a shorted capacitor of monoclinic (P21/c) Hf0.5Zr0.5O2 (001) between Ir(110) electrodes, 8 cation planes thick, ordered alloy, clamped to the polar phase's lattice, twofold axis a along the polar phase's long axis, fcc Ir strained to fit the film, abrupt single-domain model; RPBE on r²SCAN+rVV10 geometries (remark: not checked against measurements); out-of-plane electric field in the film (magnitude) 0.0 MV/cm
fragmentation of surface-bound SiH3CH3 into CH3 and SiH3 adsorbates on NiSi(010) (Ni and Si in the terminating layer, unit cell edges b < a < c); harmonic transition-state theory on optB88-vdW//rev-vdW-DF2 (remark: the same calculation in rev-vdW-DF2 missed its lab check on barriers); log10 of the forward rate constant in s⁻¹ (200 °C) 1.9; log10 of the forward rate constant in s⁻¹ (300 °C) 3.7; log10 of the forward rate constant in s⁻¹ (400 °C) 5.0; log10 of the reaction probability per collision from the gas (300 °C) -6.2
β-Si3N4(0001) with surface densities of 6.0 nm⁻² for NH2 and 6.0 nm⁻² for NH, band of the rock of CH3 bonded to N (mixed with the antisymmetric N-C stretch of CH3 bonded to N; the 3rd highest in wavenumber of 3 such; 4 modes per cell) at the reacting site after the step N-H* + HfCp(NMe2)3 → N-Hf(C5H5)(NMe2)2* + HNMe2, 1.5 nm² cell; rev-vdW-DF2 (remark: not checked against measurements; the product may have lower forms); infrared intensity (per cell, field normal to the surface) 1.4 km/mol
amorphous 4:1:1 indium-gallium-zinc oxide, Zn atom (bonded to 4 O at 1.89 to 2.06 Å), defect-free, quenched sample 7; r²SCAN with semicore states (remark: such values missed their lab check; a learned potential made the glass); quadrupole coupling C_Q of ⁶⁷Zn 23.8 MHz
AlN(10-10) with OH and H coadsorbed on all surface Al and N sites, respectively (one per site), reaction O-H* + AlMe3 → O-AlMe2* + CH4 (first ligand exchange), 0.93 nm² cell; HSE06-D3(BJ)//r²SCAN+rVV10; lowest unoccupied level of the slab (after the step, with any gaseous product gone, relative to vacuum) -2.18 eV
non-crystalline InGaZnO4, reaction Ga-O + HCl → Ga-Cl + H-O of one molecule with one Ga-O bond, at one 1.84 Å bond picked as typical, with the attacked Ga bonded to 4 O, and the leaving O to 2 Ga and 1 Zn at angles of 115° and 122° to the bond; PBE0-D3(BJ) on r²SCAN+rVV10 geometries (remark: a learned potential made the glass); calculated gap of the cell at Γ (before the molecule comes) 3.34 eV
monoclinic ZrO2 (P2_1/c), Sr_Zr–Ge_Zr complex, in its lowest form at each charge; DD-r²SCAN (remark: not checked against measurements); lowest principal value of the elastic dipole (positive if it expands the crystal) (charge -2, Fermi level at the valence band top) 0.5 eV; middle principal value of the elastic dipole (positive if it expands the crystal) (charge -2, Fermi level at the valence band top) 9.4 eV; highest principal value of the elastic dipole (positive if it expands the crystal) (charge -2, Fermi level at the valence band top) 23.7 eV
Cu (Fm-3m), (100) cleavage through a layer of substitutional Be on Cu sites, 3.92 Be per nm² or 1 per 4 primitive cells of the plane, neutral cell, cut between atomic planes 1.79 Å apart; RPBE on rescaled r²SCAN geometries (remark: not checked against measurements); change in the rigid work of separation per Be atom (from the pure crystal's) 0.31 eV; peak traction (in rigid separation, estimated at r2SCAN's peak opening) 19.0 GPa; relative change in the peak traction (from the pure crystal's, estimated at r2SCAN's peak opening) 4.4 %